With DFT-r2SCAN, we obtain for Cs3RbCd2Sn2 [Pm, monoclinic] a CBM effective mass of 0.64 m0.
Calculations on Mg2MoO4(SeO3) [P21] with DFT-r2SCAN yield a CBM effective mass of 15.00 m0.
Calculations on Na2LiP [P63/mmc, hexagonal] with DFT-r2SCAN yield a CBM effective mass of 0.21 m0.
Calculations on half-Heusler ScPtSb with DFT-r2SCAN yield a CBM effective mass of 1.10 m0.
Calculations on TlCaO2Cl [P21/m] with DFT-r2SCAN yield a CBM effective mass of 0.66 m0.
With r²SCAN+U, we obtain for LaMgCrSnO6 [Pc] a CBM effective mass of 1.50 m0.
Calculations on Ag4Hg3Sn2Se9 [P1, triclinic] with r²SCAN+rVV10 yield a CBM effective mass of 0.16 m0.
Calculations on Mn3CrO8 [R-3m] with r²SCAN+U+rVV10 yield a CBM effective mass of 4.20 m0.
With r²SCAN+U+rVV10, we obtain for Rb3KVCl6 [R-3c, rhombohedral] a CBM effective mass of 11.00 m0.
With r²SCAN+rVV10, we obtain for NpI2Br [C2/m] a CBM effective mass of 9.40 m0.
With r²SCAN+rVV10, we obtain for C10H12O3N2 [P1, triclinic] a CBM effective mass of 3.00 m0.
With r²SCAN+rVV10, we obtain for Tl2BaCeSe4 [P2/m, monoclinic] a CBM effective mass of 12.00 m0.
With r²SCAN+rVV10, we obtain for C13H14N3O4P [C2] a CBM effective mass of 11.00 m0.
Calculations on EuZnB5O10 [P21/c, monoclinic] with DFT-r2SCAN yield a CBM effective mass of 27.00 m0.
Calculations on PdRuCl6 [C2/m, monoclinic] with r²SCAN+rVV10 yield a CBM effective mass of 5.00 m0.
With r²SCAN+rVV10, we obtain for VO3 [C2/m, monoclinic] a CBM effective mass of 4.70 m0.
With r²SCAN+rVV10, we obtain for BaMgSbH [P3m1, trigonal] a CBM effective mass of 0.39 m0.
With DFT-r2SCAN, we obtain for monoclinic hafnium tetrafluoride a CBM effective mass of 1.20 m0.
With DFT-r2SCAN, we obtain for Ba2Bi2Si4O13 [C2/c, monoclinic] a CBM effective mass of 3.00 m0.
Calculations on Na5Sm4Si4O16F [I-4] with DFT-r2SCAN yield a CBM effective mass of 0.53 m0.
With r²SCAN+rVV10, we obtain for C8H9NO2 [P21/c, monoclinic] a CBM effective mass of 8.70 m0.
Calculations on magnesium tungstate (MgWO4) [C2/c, monoclinic] with r²SCAN+rVV10 yield a CBM effective mass of 2.20 m0.
Calculations on ZnV2O4 [P1, triclinic] with r²SCAN+U yield a CBM effective mass of 17.00 m0.
With r²SCAN+rVV10, we obtain for BaSnOTe [Pnma, orthorhombic] a CBM effective mass of 0.27 m0.